Computed values

| compound | symmetry | system | method | remark | result |
|---|---|---|---|---|---|
| TiAl3-type Pd3V (100) | - | 3.8 Å film | BLYP | not the ground state; doubtful | work function 4.27 eV |
| Al3N2Y9 | P-3m1 | neutral Y vacancy (13-fold site), 28-atom cell | r2SCAN meta-GGA | - | largest shift of a host atom 0.345 Å |
| Hf3Se5Te3Ti | P3m1 | Sb substitutional on Se (site 5 of 5), 5% Sb | HSE06+D3(BJ) | - | density of states within about 0.4 eV of the Fermi level 0.166 states/eV per atom |
| C4HfSiTi2 | P3m1 | - | HISS | - | electron effective mass 0.67 m_e |